compound	symmetry	case	functional	remark	result
(101̄0)-oriented As₃BaMn₃ surface	No. 176	15.0 Å thick	DFT-r2SCAN	-	magnetic moment per atom 1.69 Bohr magnetons per atom
TlFeS2	C2/m	(100) surface, 5.0 Å film	r2SCAN+rVV10	-	electronic DOS in a window of about ±0.2 eV centered on the Fermi energy 0.319 states/eV per atom; spin polarization around the Fermi energy 98.16 %; maximum spin magnetic moment on a single atom 2.584 Bohr magnetons
(100)-oriented CCaNNi surface	No. 129	10.3 Å thick	DFT (LDA)	-	work function 3.25 eV
MoNb₂Si₂	No. 127	-	DFT-r2SCAN	-	electronic DOS in a window of about ±0.4 eV centered on the Fermi energy 0.582 states/eV per atom
Zn2Hg3S2Te3	Cm	-	DFT-r2SCAN	doubtful: the k-mesh, or the interpolation on it, may be too coarse	lattice parameter a 7.457 Å; lattice parameter b 4.336 Å
PtS₆Sn₂	No. 12	-	PET-OMat-S+D3(BJ) (machine-learned potential)	-	cell volume per atom 20.7 Å³/atom
chalcopyrite magnesium silicon phosphide	-	Ge substituting for P, site fraction 1/20	DFT (LDA)	doubtful: it includes the strain energy of another functional's geometry	substitution energy 1.94 eV
Ta2Mo	C2/m	(100) surface, 4.0 Å film	DFT-HSE06	-	work function 4.13 eV
In₃La₃Rh₂	No. 157	neutral La-on-In antisite defect, 24-atom simulation cell, with respect to the elemental phases	DFT-r2SCAN	-	ΔE_f 0.66 eV
(100)-oriented NdP₂Rh₂ surface	No. 129	4.1 Å thick	PBEsol+SOC	-	maximum spin magnetic moment on a single atom 3.064 Bohr magnetons
Ca4In2O	I41/amd	(001) surface, 20.5 Å film	DFT-PBEsol	-	electronic DOS in a window of about ±0.2 eV centered on the Fermi energy 0.625 states/eV per atom
Bi₂Cl₈Se₃Te	No. 1	-	r2SCAN+D3(BJ)	-	cell volume per atom 30.6 Å³/atom